formula; system; theory; interatomic separation r(Au-Ge) for the 6 Ge atoms closest to Au [Å]
Ge-I; Auᵢ defect, q = +1; HSE06; 2.54